{"formula": "Ra3CaU2O9", "sg": "P-3m1, trigonal", "xc": "r²SCAN+U", "electron density-of-states effective mass [m₀]": 8.9, "effective conduction band density of states (300 K) [cm⁻³]": 6.7e+20, "gap to the next-higher conduction band in the same spin channel [eV]": 0.00, "DOS effective mass m*_DOS (holes) [m₀]": 28, "valence band effective density of states Nv at 300 K [cm⁻³]": 3.7e+21, "energy separation to the next valence band of the same spin [eV]": 1.15}
{"formula": "YAuAl3", "sg": "I4mm", "xc": "r2SCAN", "minimum gold–aluminum bond distance d_min [angstrom]": 2.45, "minimum yttrium–aluminum bond distance d_min [angstrom]": 3.13}
{"formula": "Li4Ba", "sg": "P63/mmc", "xc": "r2SCAN", "absorptive part of the interband relative permittivity at 0.5 eV": 94, "absorptive part of the interband relative permittivity at 0.75 eV": 39, "absorptive part of the interband relative permittivity at 1 eV": 22, "absorptive part of the interband relative permittivity at 1.25 eV": 13, "absorptive part of the interband relative permittivity at 1.5 eV": 7.4, "absorptive part of the interband relative permittivity at 2 eV": 3.7}
{"formula": "Mg2V3O8", "sg": "C2/m, monoclinic", "xc": "r²SCAN+U", "conduction-band effective mass [m₀]": 4.30}
{"formula": "SnSbF5", "sg": "Pbcm, orthorhombic", "xc": "r²SCAN+rVV10", "cell volume per atom [Å^3/atom]": 15.8}
{"formula": "LaTiO3", "sg": "R-3c", "xc": "r²SCAN+U", "per-atom electron population of the occupied La(5d) states": 1.2, "barycentre of the filled part of the La 5d band referenced to the valence band edge Ev [eV]": -5.30, "per-atom electron population of the occupied La(4f) states": 0.2, "barycentre of the filled part of the La 4f band referenced to the valence band edge Ev [eV]": -4.19, "per-atom electron population of the occupied Ti(3d) states": 2.1, "barycentre of the filled part of the Ti 3d band referenced to the valence band edge Ev [eV]": -3.61}
{"formula": "CaMgAg2Al2", "sg": "P-3m1, trigonal", "xc": "r2SCAN", "Bader partial charge averaged over Ca sites [e]": 1.41, "Bader partial charge averaged over Mg sites [e]": 1.57, "Bader partial charge averaged over Ag sites [e]": -1.99, "Bader partial charge averaged over Al sites [e]": 0.49}
{"formula": "V4MoSn", "sg": "P4/mmm, tetragonal", "xc": "r2SCAN", "D(EF) with spin-orbit interaction [per eV per atom]": 0.61}